Calculated properties

Q: What does G0W0@ωB97X-D3(BJ)//ωB97X-D3(BJ) give for gaseous AsEt (name: ethylarsenic) (remark: not checked against measurements)?
A: The negative of the energy of occupied level 1 relative to vacuum, counted from the highest, degenerate levels grouped is 8.7 eV, the negative of the energy of occupied level 2 relative to vacuum, counted from the highest, degenerate levels grouped is 10.1 eV, the negative of the energy of occupied level 3 relative to vacuum, counted from the highest, degenerate levels grouped is 10.7 eV, the negative of the energy of occupied level 4 relative to vacuum, counted from the highest, degenerate levels grouped is 13.0 eV, the negative of the energy of occupied level 5 relative to vacuum, counted from the highest, degenerate levels grouped is 13.4 eV and the negative of the energy of occupied level 6 relative to vacuum, counted from the highest, degenerate levels grouped is 14.4 eV.